Task: estimate the r2SCAN+rVV10 result for HfF4 on dehydrated amorphous SiO2 with strained, exposed Si and 1.4 free OH/nm² (coverage 0.69 per nm², intact) (remark: partly dissociated, with a bond stretched by over 18%; one small patch, and a learned potential made the glass; the surface is metastable, as it has a lower form; at best metastable, as a reacted form is lower in r2SCAN+rVV10).
Answer: shortest bond length between an Hf atom of the adsorbate and an O atom of the surface 2.21 Å, shortest bond length between an F atom of the adsorbate and an Si atom of the surface 1.67 Å and largest change in hafnium-fluorine bond length on adsorption 0.444 Å